DFT results

atomic O adsorbed on Mo(321) precovered with 1.8 acac per nm², 1.67 nm² cell, acac: acetylacetonate by rev-vdW-DF2 (remark: this method missed its lab check on clean surfaces; the layer has a lower arrangement that the search missed; the clean surface's cell may differ in width) => change in adsorbate binding energy from the clean surface (positive = weakened, negative = strengthened) -0.10 eV
the aqueous conversion of [Ba(C3H2O4)(OH)(H2O)5]⁻ (distorted capped trigonal prismatic, singlet, ligand bound by 1 carboxyl O) to [Ba(C3H2O4)(OH)(H2O)3]⁻ (pentagonal bipyramidal, singlet, ligand bound by 3 carboxyl O), balanced by liquid water; ligand, in any protonation state: malonate by LC-ωPBE-D3(BJ)/SMD//B3LYP-D4 with no outer waters (remark: not checked against measurements) => standard ΔG at 25 °C -9.0 kJ mol⁻¹
otherwise pristine AlN(10-10) surface, reaction SiH3* → SiH2* + H* (decomposition of an adsorbed fragment; the group's H moves to a surface Al atom that is three or more bonds from its site, and its Si atom bonds to a surface N atom that is two bonds from its site) at two bonded surface atoms (Al-H and N-SiH3), 1.23 nm² surface cell by r²SCAN+rVV10 => change in the cell's outward dipole with the products adsorbed, from the surface before the step -0.19 e Å
YAl3N4 [Cm], Re on Al's site, an ordered alloy, on the 2a site with 4 N neighbours at a mean 1.96 Å by DD-RSH-CAM (remark: a further charge may be stable) => most positive stable charge state 4 e
cubic MgO [Fm-3m, No. 225], Na substituting for Mg next to B substituting for Mg, charge +1, spin 1/2, about C1 symmetry, nucleus: Mg with 6 O at 2.02 to 2.12 Å, 2.11 Å from the atom with the most spin by r²SCAN on HSE06 geometries (remark: the sign means little, as η is near 1) => ²⁵Mg quadrupolar coupling constant C_Q 1.84 MHz
C [Fd-3m], Re on C's site, net spin 2 μB at charge +1 and 1 μB at charge 0 by HISS => ΔQ (+1/0) 0.19 amu^½ Å, peak atomic displacement for the +1/0 charge-state pair 0.01 angstrom
amorphous Ga-Zn oxide (Ga:Zn = 1:2), Ga atom (bonded to 4 O; 2.40 Å from the defect) at interstitial H (charge +1; as a hydroxyl; nearest metals Zn at 2.4 Å, Ga at 2.4 Å, Zn at 2.5 Å, Zn at 2.7 Å and Ga at 2.9 Å) by DFT-r2SCAN (remark: not checked against measurements; a learned potential made the glass; without the cell's charged background, about 0.2 eV higher per unit of positive charge; with the core hole its sign may differ) => initial-state ΔBE(Ga 1s) vs. the Ga mean in the defect-free film -0.04 eV, initial-state Ga 1s core-level binding energy shift relative to the same atom in the defect-free structure 0.26 eV
the gas-phase dissociative electron attachment e⁻ + CoCp(thf) → CoCp⁻ + THF, thf: tetrahydrofuran by B2GP-PLYP-D3(BJ)//ωB97X-D3(BJ) (remark: not checked against measurements; a structure keeps a stray imaginary mode) => E_th (thermochemical, 0 K) 0.39 eV
α-Al2O3 [R-3c, No. 167], Mg substituting for Al next to C substituting for Al, charge +1, spin 1/2, about C1 symmetry, nucleus: O with 4 Al at 1.84 to 1.98 Å, 2.61 Å from the atom with the most spin by r²SCAN on HSE06 geometries => ¹⁷O nuclear quadrupole coupling e²Qq/h 2.08 MHz, local spin population from Voronoi analysis 0.024 electrons
trigonal W2C [P-31m, No. 162], Cl diffusing interstitially, Cl adjacent to 6 W and 5 C at the highest saddle for diffusion parallel to the (001) plane by DFT-r2SCAN => minimum Cl-W distance 2.38 angstrom, minimum Cl-C distance 2.56 angstrom, d(Cl–nearest ideal W site) 2.11 angstrom, Cl hop length 2.13 angstrom
cubic Al3Sc [Pm-3m, No. 221], Br bound to the Sc vacancy, Br in 12-fold Al coordination by r²SCAN+rVV10 on rescaled r²SCAN geometries (remark: not checked against measurements) => ZPE-uncorrected E_bind(Br_i–vacancy) with attraction taken as positive 2.48 eV, zero-point-corrected vacancy binding energy E_bind of interstitial Br (ZPE from r2SCAN, positive when binding is favorable) 2.48 eV
A-type La2O3, Ge substituting for La, μ_tot(q = 0) = 1 μB, μ_tot(q = -1) = 0 μB, q = 0 in a metastable atomic configuration by DFT-HSE06 (remark: one charge is never the lowest (negative U)) => ΔQ (0/-1) 2.97 amu^½ Å, peak atomic displacement for the 0/-1 charge-state pair 0.29 angstrom